Relaxed structures from a DFT study of a Ga dangling bond (backed by three N) near the interface of SiO2 on the polar faces of GaN

They can include metastable forms and reference structures, such as a clean host or a free molecule. Learned potentials proposed many of the starting structures, and made any amorphous part.

A reaction's end (Ga79H9N76O73Si33), relaxed in HSE06:
270
Lattice="11.4786 0 0 -0.4415 11.4701 0 0.483 -0.349 25.1699" pbc="T T T"
N 2.312 8.859 0.434
N 8.465 7.217 0.507
N 4.604 11.124 0.603
N 9.39 4.194 0.695
N 6.259 4.889 0.744
N 3.237 5.742 0.707
N 0.128 6.487 0.713
N 5.422 8.021 0.683
N 1.019 3.477 0.846
N 10.714 9.571 0.82
N 7.725 10.363 0.843
N 1.894 0.466 0.852
N 10.319 1.2 0.904
N 7.205 1.934 0.896
N 4.122 2.73 0.965
Ga 10.262 7.743 1.248
Ga 4.083 9.358 1.21
Ga 3.727 0.891 1.345
Ga 8.023 5.443 1.262
Ga 1.891 7.068 1.256
Ga 7.206 8.559 1.324
Ga 1.033 10.094 1.312
Ga 6.767 0.124 1.388
Ga 8.982 2.443 1.433
Ga 2.774 4.003 1.426
Ga 11.131 4.746 1.358
Ga 5.009 6.212 1.366
Ga 0.569 1.713 1.495
Ga 5.891 3.193 1.524
Ga 9.46 10.898 1.484
N 1.908 7.043 3.236
N 10.255 7.775 3.232
N 4.104 9.319 3.204
N 6.764 0.124 3.344
N 3.689 0.891 3.322
N 11.151 4.724 3.314
N 8.068 5.496 3.251
N 4.999 6.258 3.307
N 7.2 8.54 3.275
N 1.026 10.066 3.27
N 0.588 1.682 3.412
N 8.957 2.44 3.382
N 5.882 3.192 3.436
N 2.777 3.98 3.358
N 9.421 10.848 3.403
Ga 1.919 0.376 3.944
Ga 3.228 5.77 3.936
Ga 0.126 6.524 3.886
Ga 8.512 7.26 3.93
Ga 5.424 8.053 3.914
Ga 2.362 8.814 3.906
Ga 10.74 9.541 3.931
Ga 4.556 11.078 3.945
Ga 10.291 1.17 4.011
Ga 7.203 1.9 4.016
Ga 4.096 2.681 3.988
Ga 1.01 3.478 3.985
Ga 9.38 4.237 3.961
Ga 6.327 4.996 3.975
Ga 7.645 10.318 3.973
N 1.902 0.369 5.891
N 10.289 1.154 5.949
N 4.096 2.687 5.936
N 1.013 3.462 5.916
N 9.377 4.227 5.913
N 6.319 4.991 5.923
N 3.246 5.753 5.884
N 0.132 6.517 5.856
N 8.508 7.264 5.892
N 5.44 8.048 5.885
N 2.371 8.813 5.86
N 10.736 9.548 5.877
N 7.646 10.32 5.93
N 4.562 11.077 5.902
N 7.192 1.906 5.955
Ga 3.667 0.878 6.514
Ga 0.593 1.662 6.528
Ga 2.773 3.981 6.537
Ga 11.153 4.727 6.508
Ga 5.007 6.27 6.55
Ga 1.913 7.029 6.467
Ga 10.272 7.782 6.52
Ga 1.017 10.052 6.514
Ga 6.76 0.118 6.578
Ga 8.96 2.431 6.559
Ga 5.875 3.205 6.555
Ga 8.066 5.497 6.591
Ga 7.201 8.543 6.567
Ga 4.125 9.308 6.56
Ga 9.424 10.822 6.556
N 3.656 0.877 8.446
N 11.142 4.705 8.45
N 1.934 7.023 8.394
N 6.76 0.122 8.535
N 0.611 1.659 8.466
N 8.958 2.417 8.495
N 5.866 3.207 8.508
N 2.757 3.991 8.495
N 5.026 6.272 8.515
N 10.26 7.772 8.471
N 7.214 8.549 8.533
N 4.14 9.309 8.539
N 1.008 10.025 8.456
N 9.446 10.816 8.511
N 8.047 5.486 8.558
Ga 4.081 2.663 9.04
Ga 0.163 6.508 8.973
Ga 1.9 0.334 9.096
Ga 10.324 1.157 9.102
Ga 7.192 1.923 9.146
Ga 0.976 3.442 9.101
Ga 9.383 4.194 9.136
Ga 3.249 5.791 9.093
Ga 2.341 8.778 9.09
Ga 6.281 4.966 9.239
Ga 8.515 7.266 9.197
Ga 5.478 8.03 9.201
Ga 10.75 9.521 9.178
Ga 7.682 10.337 9.18
Ga 4.532 11.135 9.153
N 0.232 6.506 10.842
N 1.889 0.244 10.988
N 10.38 1.187 11.008
N 4.008 2.682 10.951
N 3.281 5.786 11.042
N 2.391 8.741 11.035
N 7.172 1.935 11.087
N 0.961 3.469 11.13
N 9.383 4.175 11.08
N 7.738 10.377 11.119
N 4.476 11.18 11.146
N 8.504 7.251 11.184
N 5.493 8.061 11.23
N 10.777 9.435 11.193
N 6.232 4.938 11.254
Ga 2.758 4.012 11.367
Ga 4.12 9.354 11.456
Ga 11.122 4.833 11.575
Ga 10.348 7.579 11.637
Ga 6.766 0.155 11.716
Ga 0.675 1.574 11.742
Ga 8.987 2.364 11.706
Ga 5.76 3.085 11.737
Ga 1.905 6.987 11.73
Ga 9.552 10.876 11.724
Ga 3.521 1.016 11.841
Ga 8.042 5.423 11.78
Ga 1.086 9.98 11.783
Ga 4.961 6.28 11.947
Ga 7.283 8.638 11.901
O 10.671 6.016 13.053
N 2.039 1.442 13.217
O 5 2.23 13.25
H 2.997 3.881 13.337
H 2.714 4.59 13.319
H 1.753 6.823 13.251
O 10.71 -0.058 13.354
O 6.578 -0.181 13.452
O 8.941 1.925 13.461
O 8.228 5.299 13.573
O 1.548 9.799 13.556
H 1.832 0.559 13.684
O 7.395 8.98 13.699
O 4.725 6.338 13.776
H 2.164 2.101 13.977
Si 9.652 5.561 14.25
Si 9.736 0.819 14.325
Si 6.983 10.364 14.452
Si 5.035 2.508 14.843
O 3.185 8.116 14.914
Si 2.359 9.511 14.91
O 6.117 3.707 14.976
O 10.2 4.234 14.974
O 3.442 10.717 15.028
O 8.285 11.199 14.989
Si 3.919 6.691 15.133
O 3.55 3.023 15.307
O 2.762 5.529 15.35
O 9.665 6.807 15.289
O 10.616 1.637 15.436
O 1.025 3.459 15.718
O 5.961 10.191 15.713
O 5.404 1.234 15.753
Si 10.916 3.151 15.931
Si 2.503 4.061 15.99
Si 4.671 11.121 16.005
O 7.405 5.872 16.081
O 1.431 9.535 16.221
Si 6.834 4.35 16.258
O 4.783 6.755 16.543
Si 8.568 6.964 16.453
O 8.209 8.535 16.654
O 7.956 3.318 16.761
O 10.468 9.938 16.899
O 5.682 4.462 17.395
O 10.396 3.299 17.479
Si 0.473 9.617 17.493
Si 8.989 9.68 17.509
O 4.212 10.877 17.532
O 2.674 4.14 17.56
O 8.056 10.979 17.737
Si 5.3 5.961 17.892
O 9.157 6.503 17.886
Si 8.877 3.206 18.092
O 0.515 8.202 18.303
O 0.95 10.815 18.497
O 6.638 6.464 18.709
O 8.6 1.835 18.88
Si 8.007 0.342 19.047
Si 2.774 4.908 18.963
O 4.091 5.857 18.954
O 9.336 9.201 19.024
Si 4.88 -0.125 19.06
O 8.431 4.394 19.114
Si 8.176 5.999 19.076
O 6.419 0.325 19.204
O 1.478 5.842 19.197
O 4.002 1.215 19.313
Si 0.998 7.337 19.588
Si 1.206 -0.117 20.025
O 2.902 3.699 20.004
O 4.032 10.09 20.026
O 2.277 8.084 20.224
O 1.641 1.426 20.26
Si 3.115 2.134 20.314
Si 9.436 10.118 20.361
O 8.157 11.097 20.382
O 10.703 11.115 20.421
O 8.624 6.652 20.471
O 11.252 7.156 20.651
Si 2.871 9.407 20.94
O 1.678 10.492 21.037
Si 9.796 7.39 21.308
O 9.523 8.977 21.485
O 3.927 2.204 21.704
O 5.364 0.063 22.34
O 3.244 8.95 22.458
Si 4.827 1.488 22.818
O 9.678 6.776 22.827
O 5.734 8.969 23.409
O 4.953 4.516 23.481
O 11.072 4.603 23.537
O 1.15 7.642 23.508
O 9.801 2.241 23.61
O 6.031 2.261 23.584
O 8.378 4.422 23.632
O 2.351 5.045 23.556
O 6.987 6.575 23.649
O 1.132 1.183 23.738
O 7.798 -0.24 23.811
O 4.281 6.932 23.803
O 8.322 8.645 23.827
Si 2.307 8.701 23.78
Ga 5.613 10.709 23.778
O 9.915 10.66 23.836
Ga 0.785 5.895 23.924
Si 8.538 7.062 23.939
O 1.652 10.197 23.879
O 3.709 1.022 23.964
Si 9.806 3.777 24.042
Ga 6.618 4.019 23.963
Ga 10.864 0.9 24.102
Si 3.797 5.397 24.081
Si 5.748 7.568 24.084
Si 8.451 10.175 24.248
Si 2.319 0.273 24.266
H 7.658 1.549 25.043
H 1.511 3.07 24.994
H 11.143 9.344 24.976
H 4.697 2.4 25.122
